DFT results

## monoclinic HfO2 with a fluorinated (001) face carrying bridging fluorine at an areal density of 7.6 nm⁻², Br atom (bonded to Hf of the surface) of reacted HBr (split into Br (on Hf) and H (on O)), θ = 0.95 nm⁻²
r2SCAN+rVV10 results
remark: one of several forms of this termination; the surface is metastable, as it has a lower form; other products may be lower
Br–Hf bond length to the surface: 2.62 angstrom
height relative to the topmost heavy atom of the surface before adsorption: 1.4 angstrom